At the GGA-PBEsol level, Sn2GeSiO8 (R3m) shows an enthalpy of formation of -1.7 eV atom⁻¹.